Task: estimate the DFT (r2SCAN) result for CoCl2·2H2O (space group I-4m2).
Answer: heat of formation -1.02 eV atom⁻¹
Measurements on CoCl2(H2O)2 (C2/m) find a formation enthalpy of -220.6 kcal/mol (298.15 K).

Task: estimate the hybrid DFT (HSE06) result for Hg3TeBr6 (space group P1).
Answer: calculated direct band gap 1.92 eV

Q: What does DFT (PBE) give for hexagonal GdCu5?
A: The shear modulus μ is 41 GPa and the modulus of elasticity is 109 GPa.

Q: What does DFT (PBE) give for double perovskite NaBa2ReO6?
A: The heat of formation is -2.32 eV atom⁻¹.

Task: estimate the r2SCANh result for RbRu(CO3)2 (space group R-3).
Answer: net magnetization 0.00 μB/atom

Task: estimate the DFT (r2SCAN) result for Ho2Au (space group I4/mmm).
Answer: volumetric mass density 11.34 g/cc, formation energy with respect to competing phases 120 meV/atom and D(E_F) 0.64 per eV per atom

Q: What does DFT (r2SCAN) give for SmAu2Ge2 (space group P2_1/m)?
A: The heat of formation is -0.56 eV atom⁻¹.

Task: estimate the hybrid DFT (HSE06) result for CsC2N3 (space group P1).
Answer: calculated direct band gap 3.45 eV

Task: estimate the DFT (PBE) result for IrTe (space group P6_3/mmc).
Answer: net magnetization 0.00 μB/atom

Q: What does DFT (r2SCAN) give for Ni3V2S6 (space group C2/m)?
A: The largest atomic magnetic moment is 1.36 μ_B, the magnetization is 0.14 T and the ferromagnetic stabilization energy relative to the lowest competing magnetic order is -148 meV per magnetic atom.

Task: estimate the DFT (r2SCAN) result for ZrTiZn4 (space group F-43m).
Answer: net magnetization 0.42 μB/atom

Q: What does r2SCAN+rVV10 give for Ag2ZnHfTe4 (space group P-42m)?
A: The volumetric mass density is 6.40 g/cc, the formation energy with respect to competing phases is 49 meV/atom and the cohesive energy is 3.57 eV atom⁻¹.